According to MACE-MPA-0 (machine-learned potential), the (100) surface of HfZrSi2 [P21/m] (5.3 Å film) has a surface formation energy of 1.9 J m-2. At the RPBE level, the (10-10) HfNi$_{2}$Sb surface [P6$_{3}$/mmc, no. 194] (3.7 Å film) (remark: doubtful: it includes the strain energy of another functional's geometry) shows a surface formation energy of 2.2 J m-2. According to r2SCAN, the (11-20) ordered ZnS$_{0.6}$Se$_{0.4}$ surface [R3m, no. 160] (7.7 Å film) (remark: doubtful: it includes the strain energy of another functional's geometry) has a surface formation energy of 0.4 J m-2. According to r2SCAN+D4, the (11-20) MgS$_{2}$ surface [R-3m, no. 166] (15.9 Å film) (remark: doubtful: it includes the strain energy of another functional's geometry) has a surface formation energy of 0.8 J m-2. At the PET-OMAD-S (machine-learned potential) level, the (1 0 0) titanium monosilicide surface [Cmmm, no. 65] (10.9 Å film) shows a surface formation energy of 1.7 J m-2. According to PBEsol, the (11-20) GeSiCSn surface [R3m, no. 160] (3.7 Å film) has a surface formation energy of 0.9 J m-2. When NbC (Fm-3m) is measured, the mean surface energy is 2.35 J/m². At the PBE level, the (0 0 1) rock-salt niobium carbide surface [Fm-3m, no. 225] (17.9 Å film) shows a surface formation energy of 1.4 J m-2. According to PBE, the (1 1 0) MoCrAl surface [I4mm, no. 107] (4.3 Å film) (remark: doubtful: it includes the strain energy of another functional's geometry) has a surface formation energy of 2.1 J m-2. At the PBE level, the (001) surface of Na3HF2 [C2/m] (6.3 Å film) shows a surface formation energy of 0.4 J m-2. According to PBE, the (0 1 0) ordered Hf$_{0.5}$Ti$_{0.5}$Ge surface [Amm2, no. 38] (7.6 Å film) has a surface formation energy of 1.6 J m-2. When Ag (Fm-3m) is measured, the mean surface energy is 1.14 J/m² (crystal-vapor). At the revPBE+D3(BJ) level, the (1 1 0) silver surface [Fm-3m, no. 225] (7.1 Å film) (remark: doubtful: it includes the strain energy of another functional's geometry) shows a surface formation energy of 1.9 J m-2. At the PET-OMat-S (machine-learned potential) level, the (100) surface of Y2Ni2Ge [Immm] (6.1 Å film) shows a surface formation energy of 1.3 J m-2. According to PBEsol, the (1 1 0) Zr$_{2}$CO surface [P4/mmm, no. 123] (4.6 Å film) has a surface formation energy of 1.6 J m-2. According to PBEsol, the (0 0 1) CrB-type tantalum monoboride surface (7.9 Å film) has a surface formation energy of 3.8 J m-2. In experiments on InP (F-43m), the surface energy is 0.86 J/m² ((110) face, fracture surface energy). According to rev-vdW-DF2, the (110) surface of rock-salt InP [Fm-3m] (9.7 Å film) (remark: doubtful: it includes the strain energy of another functional's geometry) has a surface formation energy of 0.8 J m-2. In experiments on Pd (fcc, Fm-3m), the mean surface energy is 2.1 J/m². According to PBEsol, the (0 0 1) fcc palladium surface (5.8 Å film) has a surface formation energy of 1.9 J m-2. When ZnSe (F-43m) is measured, the surface energy is 0.6 J/m² ((110) face, fracture energy, fracture experiments). According to revPBE+D3(BJ), the (11-20) 2H-zinc selenide surface (10.1 Å film) (remark: doubtful: it includes the strain energy of another functional's geometry) has a surface formation energy of 0.6 J m-2. According to PBEsol, the (1 0 0) LaIr$_{2}$Si$_{2}$ surface [I4/mmm, no. 139] (4.1 Å film) (remark: doubtful: it includes the strain energy of another functional's geometry) has a surface formation energy of 2.0 J m-2. According to r2SCAN+D3(BJ)-ATM, the (11-20) surface of MgZn3S2Se2 [P3m1] (4.0 Å film) (remark: doubtful: it includes the strain energy of another functional's geometry) has a surface formation energy of 0.5 J m-2. When HfC (phase not stated) is measured, the mean surface energy is 1.825 J/m² (1773 K, multiphase equilibrium). According to PBEsol, the (0 0 1) B1 hafnium carbide surface (4.6 Å film) has a surface formation energy of 2.1 J m-2. At the PBEsol level, the (11-20) RbSrCO$_{3}$F surface [P-6m2, no. 187] (5.3 Å film) shows a surface formation energy of 0.4 J m-2. According to PBEsol, the (11-20) Ga$_{2}$NAs surface [R3m, no. 160] (7.2 Å film) has a surface formation energy of 0.3 J m-2. At the PBEsol level, the (110) surface of L10 NiFe [P4/mmm] (8.7 Å film) shows a surface formation energy of 2.8 J m-2. According to rigid-ion Morse (force field), the (0 1 0) ordered Mg$_{0.25}$Zn$_{0.75}$O surface [Cm, no. 8] (6.5 Å film) has a surface formation energy of 1.3 J m-2. According to vdW-DF-C09, the (1 0 0) RuCuAl$_{4}$ surface [I422, no. 97] (6.0 Å film) (remark: doubtful: it includes the strain energy of another functional's geometry) has a surface formation energy of 2.0 J m-2. At the PBEsol level, the (1 1 0) ordered PbS$_{0.2}$Se$_{0.8}$ surface [I4/mmm, no. 139] (12.1 Å film) (remark: doubtful) shows a surface formation energy of 0.2 J m-2. At the PET-OMat-S (machine-learned potential) level, the (0 0 1) β-iron tetraphosphide surface (8.2 Å film) shows a surface formation energy of 0.8 J m-2. At the r2SCAN+SOC level, the (11-20) surface of TaNbC2 [R-3m] (7.9 Å film) (remark: doubtful: it includes the strain energy of another functional's geometry) shows a surface formation energy of 3.4 J m-2. Experimentally, HAlO2 (boehmite, Cmcm) has a mean surface energy of 0.5 J/m² (surface enthalpy). At the PET-MAD-S 1.6 (machine-learned potential) level, the (0 1 0) surface of diaspore (HAlO$_{2}$) (5.7 Å film) shows a surface formation energy of 1.6 J m-2. At the r2SCAN level, the (100) surface of In5As3Sb2 [I-4m2] (8.9 Å film) shows a surface formation energy of 0.5 J m-2. According to r2SCAN, the (1 0 0) LaIrSi$_{3}$ surface [I4mm, no. 107] (4.3 Å film) (remark: doubtful: it includes the strain energy of another functional's geometry) has a surface formation energy of 1.4 J m-2. At the SevenNet-l3i5 (machine-learned potential) level, the (0 1 0) surface of modderite (cobalt arsenide) (7.0 Å film) shows a surface formation energy of 1.2 J m-2.